First-principles data

| crystal | method | d_TS(H–H) of the breaking bond [angstrom] | length of the forming H-I bond in the transition state [angstrom] | TS imaginary mode frequency with a frozen slab (absolute value) [cm-1] | q_Bader(ads) at the TS [e] | ZPE(TS) − ZPE(reactant state) [eV] |
|---|---|---|---|---|---|---|
| the reaction H2* + I* → HI* + H* on Al-terminated D023-ZrAl3(110) | rev-vdW-DF2 | 1.35 | 1.75 | 608 | -0.81 | -0.06 |